DFT results

La4PtPS2 [P2/m] by GAM (remark: doubtful: it includes the strain energy of another functional's geometry) -> ΔHf -1.3 eV/atom
Hf4Ni3Co [Pmmm] by DFT-PBEsol -> ΔHf -0.4 eV/atom
CoPdAs [P4/nmm] by r2SCAN+rVV10 (remark: doubtful: it includes the strain energy of another functional's geometry) -> ΔHf -0.3 eV/atom
Pd2AuGa [P42/mmc] by DFT-r2SCAN -> ΔHf -0.4 eV/atom
Ca3Zn3Hg [Imm2] by PET-OMAD-S (machine-learned potential) -> ΔHf -0.3 eV/atom
C14H24Sn2 [C2/m] by r2SCAN+rVV10 -> ΔHf 0.0 eV/atom
AgSn [P63/mmc] by PBEsol+D3(BJ) (remark: doubtful: it includes the strain energy of another functional's geometry) -> ΔHf 0.0 eV/atom
TaHfC2 [C2/m] by DFT-PBEsol -> ΔHf -0.9 eV/atom